Calculated properties

- tin triphosphide(10-11) in R-3m, 16.3 Å thick layer: PBE+D3 density of states within about 0.2 eV of the Fermi level 0.187 states/eV per atom
- Ca3GeO in Imma, V_Ca^{×} (11-fold site), relative to the pure elements, supercell of 30 atoms: r2SCAN defect formation energy 2.3 eV